DFT results

Q: What does PBEsol give for ordered Mg0.75Cd0.25O (C2/m)?
A: The average distance from the Cd site to its 6 nearest neighbors is 2.290 angstrom.

Task: estimate the r2SCAN result for ordered CdS0.5Se0.25Te0.25 (C2/m).
Answer: average distance from the Cd site to its 6 nearest neighbors 2.848 angstrom

Q: What does PBE give for CdV2O6 (C2/m)?
A: The average distance from the Cd site to its 6 nearest neighbors is 2.317 angstrom.

Q: What does PBE give for Cd5SeTe4 (C2/m)?
A: The average distance from the Cd site to its 6 nearest neighbors is 3.036 angstrom.

Task: estimate the PBE result for Cd6 S1 Se2 Te3 (C2).
Answer: average distance from the Cd site to its 6 nearest neighbors 2.988 angstrom

Task: estimate the PBE+D3(BJ) result for Cd2ZnCl6 (C2/m).
Answer: average distance from the Cd site to its 6 nearest neighbors 2.649 angstrom

Q: What does PBEsol give for ordered CdSe0.5Te0.5 (C2/m)?
A: The average distance from the Cd site to its 6 nearest neighbors is 2.919 angstrom.

Task: estimate the PBEsol result for ordered CdS0.375Se0.625 (P2/m).
Answer: average distance from the Cd site to its 6 nearest neighbors 2.769 angstrom

Q: What does PBE give for Mg5CdO6 (C2/m)?
A: The average distance from the Cd site to its 6 nearest neighbors is 2.292 angstrom.

Task: estimate the PBEsol result for thortveitite-type cadmium pyroarsenate (C2/m).
Answer: average distance from the Cd site to its 6 nearest neighbors 2.292 angstrom

Q: What does LDA give for Ca1 Cd1 O6 Si2 (C2/c)?
A: The average distance from the Cd site to its 6 nearest neighbors is 2.246 angstrom.